the gas-phase reaction AlCl(OH)⁻ → AlCl⁻ + OH was studied in ωB97M-V//ωB97X-D3(BJ) (remark: not checked against measurements), where its dissociation energy at 0 K equals 5.25 eV.